Computed values

r²SCAN run on cubic TaV2In in Pm-3m finished: largest site-resolved magnetic moment = 2.07 μ_B, volume magnetization μ_0M = 0.00 T, ferromagnetic stabilization energy relative to the lowest competing magnetic order = -325 meV per magnetic atom
r²SCAN run on HP-Bi2O3 in P31c finished: modulus of rigidity = 33 GPa, elastic modulus = 78 GPa [experimental value: Bi2O3 (β (tetragonal)): Young's modulus 90 GPa (490 nm film on fused quartz, (021) oriented, nanoindentation)]